Computed values

At the B3LYP-D4/C-PCM with 12 explicit outer waters level, aqueous [Ga(CN)(H2O)5]²⁺ (octahedral, singlet, ligand bound by 1 C; ligand, in any protonation state: cyanide) shows an average Ga–C(ligand) bond length of 2.054 Å, a mean Ga–O(aqua) distance of 2.022 Å, a number of hydrogen bonds donated to outer-sphere water molecules of 10 and a number of hydrogen bonds donated to the solute by outer-shell water molecules of 2.